HSE06 ΔSCF predicts that an O atom (bonded to 2 Si at 1.63 to 1.65 Å with an angle of 166°; 4.7 Å from the defect's centre; 2.6 Å into the amorphous SiO2 from the Si/SiO2 interface at the channel's lower face) at an O vacancy (charge 0; 0.9 Å into the amorphous Hf0.5Zr0.5O2 from the SiO2/Hf0.5Zr0.5O2 interface nearest the channel's lower face) in a stack of Hf0.5Zr0.5O2-on-SiO2 dielectric stack on the (001) surface of silicon (remark: atoms' shifts narrowly missed their lab check; one small model of the interface) has a core-level O 1s binding-energy shift (relative to the same atom without the defect) of -0.22 eV.
HSE06 gives an N-decorated regular Si-Si bond near the Si4O5N2/Si(001) interface (0.1 Å from interface 2 on the amorphous Si4O5N2 side) (remark: one site in one model; the defect moves or rebonds away from this site) a net spin moment (charge state +1) of 0.00 μB, a length of the N atom's shortest bond, to Si (charge state +1) of 1.718 Å and an intrinsic atomic orbital (IAO) charge of the N atom (charge state +1) of -1.08 e.
r2SCAN+rVV10 gives the etch step (*Ge)2Ge(OH)2 + H2O(g) → (*Ge)Ge(OH)3 + *GeH (H2O breaking the Ge-Ge back bond; once the site has reacted with 1 H2O) on (2×1)-reconstructed Ge(100) surface with each dimer atom capped by a single H (periodic slab with a lateral area of 1.28 nm²) a length of the new Ge-O bond in the product of 1.79 Å and a length of the new Ge-H bond in the product of 1.54 Å.
HSEsol predicts that Lu on Hf's site next to Ta on Hf's site in monoclinic HfO2 (space group P21/c) (in its lowest form at each charge) (remark: the supercell may bias an open shell's anisotropy; not checked against measurements) has a lowest principal value of the elastic dipole (positive if it expands the crystal) (charge -1, Fermi level at the valence band top) of 2.4 eV, a middle principal value of the elastic dipole (positive if it expands the crystal) (charge -1, Fermi level at the valence band top) of 3.5 eV and a highest principal value of the elastic dipole (positive if it expands the crystal) (charge -1, Fermi level at the valence band top) of 8.4 eV.
r2SCAN ΔSCF on HSE06 geometries predicts that an N atom (bonded to 3 Si at 1.70 to 1.92 Å; 2.7 Å from the defect's centre; 1.0 Å into the amorphous Si3N4 from the interface) at an O vacancy (charge -1; spin moment 1 μB; 0.4 Å into the amorphous SiO2 from the interface) in a stack of SiO2 on Si3N4 (remark: atoms' shifts narrowly missed their lab check; one small model of the interface; the mean of any spin-split line; the carrier is trapped on other atoms nearby) has a core-level N 1s binding-energy shift (relative to the mean line inside the amorphous Si3N4 without the defect) of -0.89 eV.
r2SCAN predicts that a Ta-for-W substitution next to a Cl-for-Se substitution in 2H-WSe2 (space group P63/mmc) (2H polytype, at the measured lattice, charge 0, atom: Se with 2 W at 2.53 Å and 1 Ta at 2.56 Å, 2.6 Å from the defect) has a Bader charge of Se (ground state) of -0.62 e and a change in the Bader charge of Se (from the perfect crystal) of -0.08 e.
PBEsol ΔSCF on r2SCAN+rVV10 geometries gives a Si atom (in Cl3Si; bonded to 3 Cl, and to O of the surface) of the adsorbed product of the step Si2Cl6 → SiCl3* + SiCl3* (SiCl3 = trichlorosilyl) on Ru(0001) with one hcp-bound O atom per four top-layer Ru atoms (2×2 periodicity) (coverage = 0.99/nm2) (remark: not checked against measurements; the product may have lower forms) a core-level Si 2p3/2 binding-energy shift (relative to Si bonded to 3 Cl and Si in gaseous Si2Cl6, after adding the adsorbate-free surface's work function) of -1.55 eV.
r2SCAN+rVV10 predicts that a Pt atom (in a molecule with no bond to the surface; bonded to 8 C) of intact adsorbed Pt(MeCp)Me3 on hydroxylated α-Al2O3(0001) slab carrying 15.3 bridging OH groups per square nanometer of surface (coverage = 0.73/nm2) has a shortest bond length Pt-C of 2.06 Å, a longest bond length Pt-C of 2.35 Å and a height above the adsorbate-free surface's top heavy atom of 4.0 Å.
r2SCAN+rVV10 gives a slab model of the antipolar orthorhombic Pbca Hf0.5Zr0.5O2 (010) surface (free-standing, 6 cation layers) (indexed with a = 10.0 Å, b = 5.2 Å, c = 5.1 Å, Hf and Zr on alternating planes, each surface with 2 × (2 F in place of one O) per 51 Å²) (remark: not checked against measurements; the k-mesh can miss a band edge) an electron affinity (from the bulk band edge, face with the higher vacuum level) of 3.93 eV and an electron affinity (from the bulk band edge, face with the lower vacuum level) of 3.76 eV.
HSE06 on r2SCAN+rVV10 geometries predicts that vacancy-compensated Y-doped ZrO2 in the antipolar Pbca structure, 12.5% Y on cation sites, 3.12% V_O on O sites (epitaxially strained to the (001) plane of the polar phase at 0% biaxial strain, in its own lowest-energy orientation, single Zr28Y4O62 SQS) (remark: not checked against measurements) has a calculated band gap (counting any defect levels) of 5.2 eV.
ωB97M-V/SMD//B3LYP-D4 with 12 explicit outer waters and a learned potential's vibrations predicts that the aqueous conversion of [Au(C3H2O4)(OH)(H2O)] (square planar, singlet, ligand bound by 2 carboxyl O) to [Au(C3H3O4)(OH)2(H2O)] (square planar, singlet, ligand bound by 1 carboxyl O, protonated at carboxyl O) (balanced by liquid water; ligand, in any protonation state: malonate) (remark: not checked against measurements; unsure by about 10 kJ/mol) has a standard Gibbs energy change at 25 °C of 4.0 kJ/mol.
PBEsol predicts that lanthanum-doped ZrO2 in the polar Pca2_1 phase, La on 6.25% of cation sites with compensating V_O on 1.56% of O sites (epitaxially strained to the (001) plane of the polar phase at +3% biaxial strain, in its own lowest-energy orientation, single Zr30La2O63 SQS) (remark: not checked against measurements) has a shortest edge of the pseudocubic cell of 4.988 Å, a middle edge of the pseudocubic cell of 5.228 Å and a longest edge of the pseudocubic cell of 5.443 Å.